α-cristobalite SiO2(101) with 4.9 Q³ silanols/nm², surface O atom (bonded to Si, and to Si of the adsorbate; 0.1 Å above the adsorbate-free surface's top heavy atom) beside the adsorbed product of the step O-SiMe2(NMe2)* + iPrOH → O-SiMe2(OiPr)* + HNMe2 (earlier: SiMe2(NMe2)2 binds at O-H and loses NMe2 as HNMe2), adsorption density 0.61 nm⁻²
functional: r2SCAN on r2SCAN+rVV10 geometries
remark: the product may have lower forms
O Bader charge (ground state): -1.63 e
q_Bader(O) with the core hole (hole charge included): -0.90 e

clean monoclinic HfO2(-111) surface, surface O atom (bonded to O and 3 Hf; 2.2 Å below the adsorbate-free surface's top heavy atom) beside reacted F2 (split into 2 × F (on Hf)), adsorption density 0.76 nm⁻²
functional: r2SCAN on r2SCAN+rVV10 geometries
remark: other products may be lower; less sure, as electrons probably drifted into a level that the hole pulls down
q_Bader(O) with the core hole (hole charge included): -0.46 e

bare (0001) surface of α-Al2O3, O atom (in C4H10AlO; bonded to C and Al, and to Al of the surface) of reacted AlMe2(OiPr) (split into C4H10AlO (on Al and O) and CH3 (on Al)), adsorption density 0.73 nm⁻²
functional: r2SCAN on r2SCAN+rVV10 geometries
remark: other products may be lower
O Bader charge (ground state): -1.43 e
q_Bader(O) with the core hole (hole charge included): -0.82 e
number of electrons gained by the adsorbate on core-hole formation from Bader analysis, which overestimates the charge transfer: 0.15